Relaxed structures from a DFT study of these cases:
- a 2-atom Mn cluster on bare C54-TiSi2(001)
- a single Mn adatom on bare C54-TiSi2(001)
- a 3-atom Mn cluster on bare C54-TiSi2(001)
- a 4-atom Mn cluster on bare C54-TiSi2(001)
- a 5-atom Mn cluster on bare C54-TiSi2(001)
- a 6-atom Mn cluster on bare C54-TiSi2(001)

They can include metastable forms and reference structures, such as a clean host or a free molecule. Learned potentials proposed many of the starting structures, and made any amorphous part.

A slab (Mn6Si64Ti32, net moment 8.2 μB), relaxed in r2SCAN+rVV10 with the first 48 atoms held:
102
Lattice="12.5473 0 0 -1.763 12.492 0 0 0 25" pbc="T T F"
Si 4.962 0.254 2
Ti 2.242 0.781 2
Si 12.07 1.307 2
Si 9.447 1.816 2
Ti 6.727 2.342 2
Si 4.008 2.869 2
Si 1.384 3.377 2
Ti 11.212 3.904 2
Si 8.493 4.43 2
Si 5.869 4.938 2
Ti 3.15 5.465 2
Si 0.43 5.992 2
Si 10.354 6.5 2
Ti 7.634 7.027 2
Si 4.915 7.553 2
Si 2.292 8.062 2
Ti -0.428 8.588 2
Si 9.4 9.115 2
Si 6.776 9.623 2
Ti 4.057 10.15 2
Si 1.338 10.676 2
Si -1.286 11.184 2
Ti 8.542 11.711 2
Si 5.822 12.238 2
Ti 0 0 4.127
Si 9.828 0.527 4.127
Si 7.204 1.035 4.127
Ti 4.485 1.562 4.127
Si 1.765 2.088 4.127
Si 11.689 2.596 4.127
Ti 8.97 3.123 4.127
Si 6.25 3.65 4.127
Si 3.627 4.158 4.127
Ti 0.907 4.684 4.127
Si 10.735 5.211 4.127
Si 8.111 5.719 4.127
Ti 5.392 6.246 4.127
Si 2.673 6.773 4.127
Si 0.049 7.281 4.127
Ti 9.877 7.807 4.127
Si 7.158 8.334 4.127
Si 4.534 8.842 4.127
Ti 1.814 9.369 4.127
Si -0.905 9.896 4.127
Si 9.019 10.404 4.127
Ti 6.299 10.93 4.127
Si 3.58 11.457 4.127
Si 0.956 11.965 4.127
Ti 6.272 0.017 6.241
Si 3.533 0.538 6.308
Si 0.942 1.015 6.28
Ti 10.76 1.546 6.291
Si 8.036 2.085 6.251
Si 5.419 2.58 6.301
Ti 2.713 3.118 6.282
Si -0.025 3.653 6.275
Si 9.875 4.178 6.265
Ti 7.163 4.692 6.314
Si 4.441 5.242 6.325
Si 1.863 5.663 6.294
Ti -0.874 6.208 6.258
Si 8.934 6.8 6.277
Si 6.321 7.307 6.253
Ti 3.617 7.811 6.283
Si 0.898 8.328 6.251
Si 10.817 8.822 6.29
Ti 8.075 9.377 6.277
Si 5.356 9.948 6.276
Si 2.759 10.402 6.3
Ti 0.034 10.941 6.289
Si 9.867 11.418 6.287
Si 7.236 11.96 6.255
Si 11.156 7.418 8.349
Si 11.26 0.098 8.383
Ti 8.572 0.789 8.401
Si 5.853 1.269 8.431
Si 3.151 1.796 8.446
Ti 0.331 2.294 8.375
Si 10.242 3 8.35
Si 7.684 3.225 8.356
Ti 4.965 3.907 8.421
Si -0.441 4.845 8.449
Ti 9.364 5.47 8.419
Si 6.659 6.189 8.393
Ti 1.363 7.046 8.359
Si 8.485 8.046 8.422
Ti 5.863 8.67 8.387
Si 3.248 9.143 8.427
Si 0.635 9.629 8.357
Si 7.601 10.777 8.353
Si 4.969 11.271 8.412
Si 4.143 6.545 8.497
Ti 10.382 10.069 8.467
Ti 2.283 11.723 8.48
Si -0.502 12.312 8.482
Si 2.212 4.138 8.595
Mn -0.496 8.606 10.139
Mn 2.595 5.843 10.274
Mn 9.793 7.676 10.449
Mn 1.952 8.691 10.514
Mn 0.103 10.963 10.494
Mn -0.182 6.198 10.551

A slab (Mn6Si64Ti32, net moment 3.8 μB), relaxed in r2SCAN+rVV10 with the first 48 atoms held:
102
Lattice="12.5473 0 0 -1.763 12.492 0 0 0 25" pbc="T T F"
Si 4.962 0.254 2
Ti 2.242 0.781 2
Si 12.07 1.307 2
Si 9.447 1.816 2
Ti 6.727 2.342 2
Si 4.008 2.869 2
Si 1.384 3.377 2
Ti 11.212 3.904 2
Si 8.493 4.43 2
Si 5.869 4.938 2
Ti 3.15 5.465 2
Si 0.43 5.992 2
Si 10.354 6.5 2
Ti 7.634 7.027 2
Si 4.915 7.553 2
Si 2.292 8.062 2
Ti -0.428 8.588 2
Si 9.4 9.115 2
Si 6.776 9.623 2
Ti 4.057 10.15 2
Si 1.338 10.676 2
Si -1.286 11.184 2
Ti 8.542 11.711 2
Si 5.822 12.238 2
Ti 0 0 4.127
Si 9.828 0.527 4.127
Si 7.204 1.035 4.127
Ti 4.485 1.562 4.127
Si 1.765 2.088 4.127
Si 11.689 2.596 4.127
Ti 8.97 3.123 4.127
Si 6.25 3.65 4.127
Si 3.627 4.158 4.127
Ti 0.907 4.684 4.127
Si 10.735 5.211 4.127
Si 8.111 5.719 4.127
Ti 5.392 6.246 4.127
Si 2.673 6.773 4.127
Si 0.049 7.281 4.127
Ti 9.877 7.807 4.127
Si 7.158 8.334 4.127
Si 4.534 8.842 4.127
Ti 1.814 9.369 4.127
Si -0.905 9.896 4.127
Si 9.019 10.404 4.127
Ti 6.299 10.93 4.127
Si 3.58 11.457 4.127
Si 0.956 11.965 4.127
Ti 2.696 3.122 6.228
Si 4.485 5.152 6.243
Ti 8.091 9.362 6.228
Si 3.532 0.567 6.287
Si 0.931 1.058 6.269
Ti 10.769 1.579 6.306
Si 8.063 2.039 6.283
Si 5.437 2.548 6.269
Si -0.04 3.694 6.274
Si 9.884 4.182 6.292
Ti 7.182 4.663 6.345
Si 1.85 5.678 6.281
Ti -0.868 6.248 6.259
Si 8.953 6.777 6.306
Si 6.327 7.247 6.297
Ti 3.601 7.793 6.328
Si 0.892 8.356 6.284
Si 10.845 8.793 6.267
Si 5.353 9.946 6.283
Si 2.713 10.443 6.253
Ti 0.02 10.942 6.34
Si 9.841 11.499 6.274
Si 7.24 11.957 6.298
Ti 4.506 12.484 6.277
Ti 5.749 8.594 8.338
Si 3.049 9.314 8.347
Ti 10.279 10.124 8.338
Si 7.556 10.58 8.337
Si 5.748 1.277 8.404
Si 3.105 1.891 8.403
Ti 0.439 2.414 8.4
Si 10.259 2.998 8.396
Si 7.703 3.178 8.388
Ti 4.983 3.829 8.391
Si 2.282 4.372 8.42
Si -0.354 4.976 8.401
Si 4.144 6.245 8.355
Ti 1.476 7.027 8.364
Si 8.526 8.093 8.358
Ti 2.146 11.724 8.429
Si 11.314 0.284 8.474
Ti 8.569 0.702 8.474
Ti 9.375 5.497 8.468
Si 6.654 6.063 8.543
Si 11.355 7.418 8.497
Si 0.554 9.491 8.513
Si 4.864 11.254 8.544
Si -0.418 12.466 8.475
Mn -0.687 10.772 10.227
Mn 10.032 8.397 10.313
Mn 8.84 11.272 10.281
Mn 7.32 7.625 10.4
Mn 6.274 10.434 10.415
Mn 8.333 9.425 12.008

A slab (Mn6Si64Ti32, net moment 2.2 μB), relaxed in r2SCAN+rVV10 with the first 48 atoms held:
102
Lattice="12.5473 0 0 -1.763 12.492 0 0 0 25" pbc="T T F"
Si 4.962 0.254 2
Ti 2.242 0.781 2
Si 12.07 1.307 2
Si 9.447 1.816 2
Ti 6.727 2.342 2
Si 4.008 2.869 2
Si 1.384 3.377 2
Ti 11.212 3.904 2
Si 8.493 4.43 2
Si 5.869 4.938 2
Ti 3.15 5.465 2
Si 0.43 5.992 2
Si 10.354 6.5 2
Ti 7.634 7.027 2
Si 4.915 7.553 2
Si 2.292 8.062 2
Ti -0.428 8.588 2
Si 9.4 9.115 2
Si 6.776 9.623 2
Ti 4.057 10.15 2
Si 1.338 10.676 2
Si -1.286 11.184 2
Ti 8.542 11.711 2
Si 5.822 12.238 2
Ti 0 0 4.127
Si 9.828 0.527 4.127
Si 7.204 1.035 4.127
Ti 4.485 1.562 4.127
Si 1.765 2.088 4.127
Si 11.689 2.596 4.127
Ti 8.97 3.123 4.127
Si 6.25 3.65 4.127
Si 3.627 4.158 4.127
Ti 0.907 4.684 4.127
Si 10.735 5.211 4.127
Si 8.111 5.719 4.127
Ti 5.392 6.246 4.127
Si 2.673 6.773 4.127
Si 0.049 7.281 4.127
Ti 9.877 7.807 4.127
Si 7.158 8.334 4.127
Si 4.534 8.842 4.127
Ti 1.814 9.369 4.127
Si -0.905 9.896 4.127
Si 9.019 10.404 4.127
Ti 6.299 10.93 4.127
Si 3.58 11.457 4.127
Si 0.956 11.965 4.127
Si 5.402 2.674 6.237
Si 1.856 5.71 6.24
Ti -0.868 6.261 6.23
Si 6.345 7.287 6.25
Ti 3.609 7.803 6.196
Si 0.907 8.283 6.226
Si 7.266 11.929 6.168
Si 3.49 0.486 6.264
Si 0.932 1.07 6.326
Si 8.074 1.938 6.258
Si -0.022 3.687 6.34
Si 10 4.239 6.297
Si 4.452 5.276 6.256
Si 8.944 6.792 6.278
Si 10.817 8.796 6.272
Ti 8.085 9.387 6.291
Si 5.372 9.912 6.263
Si 2.761 10.342 6.277
Ti 0.045 10.897 6.295
Si 9.886 11.443 6.275
Ti 6.233 0.019 6.384
Ti 10.733 1.589 6.4
Ti 2.728 3.092 6.381
Ti 7.215 4.633 6.422
Mn 6.699 2.257 8.122
Mn 9.054 3.113 8.139
Si 4.451 1.492 8.245
Si 0.531 9.367 8.325
Ti 8.59 0.397 8.351
Ti 4.812 4.082 8.378
Si 2.107 4.597 8.397
Si 6.644 6.23 8.427
Si 4.056 6.641 8.403
Ti 1.391 6.999 8.378
Si 11.304 7.555 8.403
Si 8.667 8.091 8.423
Ti 5.889 8.639 8.368
Si 3.091 8.964 8.395
Ti 10.516 10.128 8.361
Si 4.634 10.83 8.445
Ti 2.064 11.517 8.426
Si -0.438 12.414 8.413
Si 9.638 12.483 8.447
Ti 0.372 2.384 8.511
Si -0.474 5.029 8.452
Ti 9.454 5.589 8.476
Si 7.961 10.354 8.808
Si 7.276 4.197 9.377
Si 10.545 1.859 9.47
Si 2.827 2.705 9.545
Mn 6.105 0.328 9.58
Mn 6.201 11.179 10.343
Mn 8.107 1.942 10.4
Mn 5.434 2.528 10.476

A slab (Mn6Si64Ti32, net moment 18.6 μB), relaxed in RPBE with the first 48 atoms held:
102
Lattice="12.5473 0 0 -1.763 12.492 0 0 0 25" pbc="T T F"
Si 4.962 0.254 2
Ti 2.242 0.781 2
Si 12.07 1.307 2
Si 9.447 1.816 2
Ti 6.727 2.342 2
Si 4.008 2.869 2
Si 1.384 3.377 2
Ti 11.212 3.904 2
Si 8.493 4.43 2
Si 5.869 4.938 2
Ti 3.15 5.465 2
Si 0.43 5.992 2
Si 10.354 6.5 2
Ti 7.634 7.027 2
Si 4.915 7.553 2
Si 2.292 8.062 2
Ti -0.428 8.588 2
Si 9.4 9.115 2
Si 6.776 9.623 2
Ti 4.057 10.15 2
Si 1.338 10.676 2
Si -1.286 11.184 2
Ti 8.542 11.711 2
Si 5.822 12.238 2
Ti 0 0 4.127
Si 9.828 0.527 4.127
Si 7.204 1.035 4.127
Ti 4.485 1.562 4.127
Si 1.765 2.088 4.127
Si 11.689 2.596 4.127
Ti 8.97 3.123 4.127
Si 6.25 3.65 4.127
Si 3.627 4.158 4.127
Ti 0.907 4.684 4.127
Si 10.735 5.211 4.127
Si 8.111 5.719 4.127
Ti 5.392 6.246 4.127
Si 2.673 6.773 4.127
Si 0.049 7.281 4.127
Ti 9.877 7.807 4.127
Si 7.158 8.334 4.127
Si 4.534 8.842 4.127
Ti 1.814 9.369 4.127
Si -0.905 9.896 4.127
Si 9.019 10.404 4.127
Ti 6.299 10.93 4.127
Si 3.58 11.457 4.127
Si 0.956 11.965 4.127
Si 3.533 0.548 6.315
Si 0.924 1.051 6.314
Ti 10.764 1.574 6.33
Si 8.039 2.082 6.338
Si 5.434 2.558 6.313
Ti 2.696 3.123 6.275
Si -0.042 3.689 6.313
Si 9.901 4.163 6.339
Ti 7.176 4.671 6.33
Si 4.468 5.195 6.314
Si 1.859 5.698 6.315
Ti -0.875 6.254 6.316
Si 8.954 6.749 6.331
Si 6.354 7.227 6.308
Si 0.881 8.343 6.326
Si 10.848 8.793 6.304
Ti 8.088 9.369 6.274
Si 5.328 9.944 6.304
Si 2.748 10.395 6.326
Si 9.823 11.511 6.309
Si 7.222 11.989 6.331
Ti 4.504 12.484 6.316
Ti 3.612 7.8 6.356
Ti 0.017 10.938 6.356
Si 8.568 8.035 8.398
Ti 5.894 8.611 8.407
Ti 10.283 10.127 8.407
Si 7.609 10.702 8.398
Ti 8.522 0.757 8.543
Si 5.762 1.286 8.48
Si 3.133 1.828 8.458
Ti 0.447 2.404 8.478
Si 10.259 2.925 8.481
Si 7.681 3.321 8.481
Ti 4.945 3.842 8.478
Si 2.259 4.418 8.458
Si -0.37 4.96 8.48
Ti 9.417 5.489 8.543
Si 4.06 6.316 8.543
Ti 1.448 7.031 8.488
Ti 2.181 11.707 8.488
Si -0.431 12.422 8.543
Si 11.264 0.349 8.605
Si 6.675 5.897 8.605
Si 11.33 7.452 8.636
Si 3.072 9.207 8.551
Si 0.557 9.531 8.551
Si 4.846 11.286 8.635
Mn 7.229 7.554 10.332
Mn 4.339 8 10.276
Mn -0.71 10.738 10.276
Mn 8.947 11.184 10.332
Mn 9.892 8.521 10.361
Mn 6.284 10.217 10.361

A slab (Mn6Si64Ti32, net moment 17.7 μB), relaxed in PBEsol with the first 48 atoms held:
102
Lattice="12.5473 0 0 -1.763 12.492 0 0 0 25" pbc="T T F"
Si 4.962 0.254 2
Ti 2.242 0.781 2
Si 12.07 1.307 2
Si 9.447 1.816 2
Ti 6.727 2.342 2
Si 4.008 2.869 2
Si 1.384 3.377 2
Ti 11.212 3.904 2
Si 8.493 4.43 2
Si 5.869 4.938 2
Ti 3.15 5.465 2
Si 0.43 5.992 2
Si 10.354 6.5 2
Ti 7.634 7.027 2
Si 4.915 7.553 2
Si 2.292 8.062 2
Ti -0.428 8.588 2
Si 9.4 9.115 2
Si 6.776 9.623 2
Ti 4.057 10.15 2
Si 1.338 10.676 2
Si -1.286 11.184 2
Ti 8.542 11.711 2
Si 5.822 12.238 2
Ti 0 0 4.127
Si 9.828 0.527 4.127
Si 7.204 1.035 4.127
Ti 4.485 1.562 4.127
Si 1.765 2.088 4.127
Si 11.689 2.596 4.127
Ti 8.97 3.123 4.127
Si 6.25 3.65 4.127
Si 3.627 4.158 4.127
Ti 0.907 4.684 4.127
Si 10.735 5.211 4.127
Si 8.111 5.719 4.127
Ti 5.392 6.246 4.127
Si 2.673 6.773 4.127
Si 0.049 7.281 4.127
Ti 9.877 7.807 4.127
Si 7.158 8.334 4.127
Si 4.534 8.842 4.127
Ti 1.814 9.369 4.127
Si -0.905 9.896 4.127
Si 9.019 10.404 4.127
Ti 6.299 10.93 4.127
Si 3.58 11.457 4.127
Si 0.956 11.965 4.127
Ti 8.088 9.369 6.219
Si 3.551 0.535 6.268
Si 0.914 1.047 6.275
Ti 10.766 1.574 6.296
Si 8.05 2.079 6.293
Si 5.423 2.563 6.271
Ti 2.696 3.123 6.253
Si -0.03 3.683 6.271
Si 9.889 4.167 6.293
Ti 7.173 4.672 6.297
Si 4.478 5.199 6.275
Si 1.841 5.711 6.268
Ti -0.877 6.254 6.283
Si 8.971 6.744 6.282
Si 6.344 7.224 6.254
Ti 3.608 7.803 6.317
Si 0.887 8.349 6.289
Si 10.847 8.789 6.252
Si 5.329 9.949 6.252
Si 2.741 10.389 6.289
Ti 0.021 10.935 6.317
Si 9.832 11.514 6.254
Si 7.206 11.994 6.281
Ti 4.506 12.484 6.283
Si 8.562 8.037 8.299
Ti 5.927 8.621 8.299
Ti 10.249 10.117 8.299
Si 7.614 10.701 8.299
Ti 8.525 0.751 8.449
Si 5.769 1.306 8.397
Si 3.156 1.786 8.37
Ti 0.451 2.393 8.389
Si 10.26 2.937 8.398
Si 7.679 3.309 8.398
Ti 4.941 3.853 8.389
Si 2.236 4.46 8.37
Si -0.377 4.94 8.397
Ti 9.414 5.495 8.449
Ti 1.432 7.038 8.4
Ti 2.197 11.7 8.4
Si 11.272 0.328 8.522
Si 6.667 5.918 8.522
Si 4.043 6.314 8.469
Si 11.305 7.487 8.542
Si 3.072 9.207 8.485
Si 0.557 9.531 8.485
Si 4.872 11.251 8.542
Si -0.414 12.424 8.469
Mn 7.212 7.607 10.149
Mn 4.427 8.021 10.081
Mn -0.798 10.716 10.081
Mn 8.965 11.13 10.149
Mn 9.857 8.581 10.183
Mn 6.32 10.157 10.183

A slab (Mn6Si64Ti32, net moment 10.3 μB), relaxed in RPBE with the first 48 atoms held:
102
Lattice="12.5473 0 0 -1.763 12.492 0 0 0 25" pbc="T T F"
Si 4.962 0.254 2
Ti 2.242 0.781 2
Si 12.07 1.307 2
Si 9.447 1.816 2
Ti 6.727 2.342 2
Si 4.008 2.869 2
Si 1.384 3.377 2
Ti 11.212 3.904 2
Si 8.493 4.43 2
Si 5.869 4.938 2
Ti 3.15 5.465 2
Si 0.43 5.992 2
Si 10.354 6.5 2
Ti 7.634 7.027 2
Si 4.915 7.553 2
Si 2.292 8.062 2
Ti -0.428 8.588 2
Si 9.4 9.115 2
Si 6.776 9.623 2
Ti 4.057 10.15 2
Si 1.338 10.676 2
Si -1.286 11.184 2
Ti 8.542 11.711 2
Si 5.822 12.238 2
Ti 0 0 4.127
Si 9.828 0.527 4.127
Si 7.204 1.035 4.127
Ti 4.485 1.562 4.127
Si 1.765 2.088 4.127
Si 11.689 2.596 4.127
Ti 8.97 3.123 4.127
Si 6.25 3.65 4.127
Si 3.627 4.158 4.127
Ti 0.907 4.684 4.127
Si 10.735 5.211 4.127
Si 8.111 5.719 4.127
Ti 5.392 6.246 4.127
Si 2.673 6.773 4.127
Si 0.049 7.281 4.127
Ti 9.877 7.807 4.127
Si 7.158 8.334 4.127
Si 4.534 8.842 4.127
Ti 1.814 9.369 4.127
Si -0.905 9.896 4.127
Si 9.019 10.404 4.127
Ti 6.299 10.93 4.127
Si 3.58 11.457 4.127
Si 0.956 11.965 4.127
Si 3.536 0.555 6.32
Si 0.932 1.048 6.317
Ti 10.765 1.576 6.329
Si 8.048 2.063 6.335
Si 5.436 2.554 6.311
Ti 2.696 3.122 6.275
Si -0.043 3.689 6.318
Si 9.892 4.168 6.347
Si 4.475 5.169 6.284
Si 1.849 5.689 6.313
Ti -0.87 6.257 6.315
Si 8.955 6.761 6.336
Si 6.332 7.253 6.33
Ti 3.597 7.796 6.342
Si 0.886 8.358 6.328
Si 10.848 8.795 6.288
Ti 8.091 9.364 6.255
Si 5.35 9.928 6.329
Si 2.732 10.424 6.297
Si 9.831 11.51 6.294
Si 7.231 11.975 6.336
Ti 4.51 12.477 6.32
Ti 7.177 4.671 6.355
Ti 0.019 10.94 6.37
Si 4.139 6.297 8.418
Ti 1.451 7.026 8.447
Si 8.561 8.082 8.387
Si 3.079 9.273 8.422
Ti 10.297 10.13 8.381
Si 7.625 10.636 8.388
Si 5.773 1.288 8.473
Si 3.125 1.851 8.463
Ti 0.445 2.402 8.488
Si 10.26 2.933 8.482
Si 7.693 3.255 8.469
Ti 4.965 3.845 8.47
Si 2.256 4.404 8.476
Si -0.383 4.965 8.478
Ti 5.82 8.596 8.487
Ti 2.19 11.727 8.497
Si 11.283 0.326 8.566
Ti 8.536 0.717 8.56
Ti 9.389 5.5 8.558
Si 6.672 6.009 8.592
Si 11.331 7.457 8.616
Si 0.564 9.52 8.609
Si 4.885 11.222 8.613
Si -0.422 12.415 8.56
Mn 9.918 8.519 10.335
Mn -0.741 10.729 10.297
Mn 8.952 11.196 10.297
Mn 7.366 7.593 10.376
Mn 6.387 10.344 10.401
Mn 8.246 9.47 11.967

A slab (Mn6Si64Ti32, net moment 7.8 μB), relaxed in PBEsol with the first 48 atoms held:
102
Lattice="12.5473 0 0 -1.763 12.492 0 0 0 25" pbc="T T F"
Si 4.962 0.254 2
Ti 2.242 0.781 2
Si 12.07 1.307 2
Si 9.447 1.816 2
Ti 6.727 2.342 2
Si 4.008 2.869 2
Si 1.384 3.377 2
Ti 11.212 3.904 2
Si 8.493 4.43 2
Si 5.869 4.938 2
Ti 3.15 5.465 2
Si 0.43 5.992 2
Si 10.354 6.5 2
Ti 7.634 7.027 2
Si 4.915 7.553 2
Si 2.292 8.062 2
Ti -0.428 8.588 2
Si 9.4 9.115 2
Si 6.776 9.623 2
Ti 4.057 10.15 2
Si 1.338 10.676 2
Si -1.286 11.184 2
Ti 8.542 11.711 2
Si 5.822 12.238 2
Ti 0 0 4.127
Si 9.828 0.527 4.127
Si 7.204 1.035 4.127
Ti 4.485 1.562 4.127
Si 1.765 2.088 4.127
Si 11.689 2.596 4.127
Ti 8.97 3.123 4.127
Si 6.25 3.65 4.127
Si 3.627 4.158 4.127
Ti 0.907 4.684 4.127
Si 10.735 5.211 4.127
Si 8.111 5.719 4.127
Ti 5.392 6.246 4.127
Si 2.673 6.773 4.127
Si 0.049 7.281 4.127
Ti 9.877 7.807 4.127
Si 7.158 8.334 4.127
Si 4.534 8.842 4.127
Ti 1.814 9.369 4.127
Si -0.905 9.896 4.127
Si 9.019 10.404 4.127
Ti 6.299 10.93 4.127
Si 3.58 11.457 4.127
Si 0.956 11.965 4.127
Si 4.484 5.174 6.243
Si 10.849 8.786 6.232
Ti 8.094 9.365 6.195
Si 9.839 11.52 6.237
Si 3.552 0.535 6.265
Si 0.922 1.039 6.282
Ti 10.771 1.575 6.297
Si 8.059 2.065 6.293
Si 5.425 2.555 6.267
Ti 2.695 3.12 6.264
Si -0.032 3.685 6.275
Si 9.882 4.165 6.307
Ti 7.169 4.674 6.324
Si 1.829 5.714 6.258
Ti -0.871 6.256 6.282
Si 8.973 6.747 6.277
Si 6.322 7.256 6.289
Ti 3.596 7.799 6.312
Si 0.889 8.363 6.291
Si 5.356 9.919 6.29
Si 2.728 10.418 6.255
Ti 0.018 10.936 6.327
Si 7.207 11.987 6.278
Ti 4.513 12.47 6.294
Si 4.129 6.303 8.348
Si 8.602 8.091 8.259
Ti 10.27 10.126 8.263
Si 7.668 10.66 8.261
Si 5.78 1.314 8.392
Si 3.169 1.768 8.363
Ti 0.462 2.396 8.394
Si 10.261 2.928 8.412
Si 7.686 3.257 8.393
Ti 4.949 3.856 8.373
Si 2.21 4.489 8.367
Si -0.406 4.943 8.402
Ti 1.424 7.034 8.366
Ti 5.909 8.617 8.423
Si 3.078 9.264 8.351
Ti 2.209 11.709 8.406
Si 11.282 0.344 8.512
Ti 8.53 0.711 8.463
Ti 9.383 5.507 8.464
Si 6.676 6.008 8.535
Si 11.322 7.457 8.543
Si 0.555 9.532 8.533
Si 4.915 11.194 8.543
Si -0.403 12.415 8.492
Mn 7.436 7.662 10.139
Mn 9.908 8.636 10.122
Mn -0.854 10.702 10.101
Mn 9.008 11.113 10.097
Mn 6.497 10.274 10.168
Mn 8.215 9.422 11.439
